DFT results

1. α-cristobalite SiO2(101) with 4.9 single silanols per nm², C atom (in C12H33N4Ti; bonded to 3 H and N; one of 4 alike) of reacted Ti(NEtMe)4 (turned into C12H33N4Ti (with H from the slab, on O)), coverage 0.61 per nm²: r²SCAN on r²SCAN+rVV10 geometries (remark: other products may be lower) ground-state Bader charge of C 0.38 e, Bader atomic charge q(C) in the core-hole final state, hole charge counted -0.73 e, Bader electron gain ΔN of the adsorbate in response to core ionization (overestimates the transferred charge) 0.11, difference between the highest and lowest initial-state C 1s shifts of like atoms 0.52 eV
2. H/Ru(0001) (1 ML, fcc hollow), C atom (in C2H7N, which has no bond to the surface; bonded to 3 H and N; one of 2 alike) of reacted Sn(NMe2)4 (split into C6H18N3Sn (on Ru) and C2H7N (with H from the slab, with no bond to the surface)), coverage 0.99 per nm²: r²SCAN on r²SCAN+rVV10 geometries (remark: other products may be lower) ground-state Bader charge of C 0.34 e, difference between the highest and lowest initial-state C 1s shifts of like atoms 0.06 eV